| Formula | System | Functional | Remark | Sr 3d BE shift referenced to the strontium-on-hafnium defect with charge -2 [eV] | Initial-state contribution to the Sr 3d core-level shift relative to substitutional Sr on the Hf site in charge state -2 [eV] | Final-state contribution to the Sr 3d core-level shift relative to Sr on the Hf site in charge state -2 [eV] |
|---|---|---|---|---|---|---|
| monoclinic HfO$_2$ | nearest-neighbor Sr$_{Hf}$–Li$_{i}$ pair, charge -1, atom: Sr with 7 O at 2.28 to 2.51 Å, part of the defect | r2SCAN ΔSCF | such values missed their lab check, which had only other elements | 0.30 | 0.29 | 0.01 |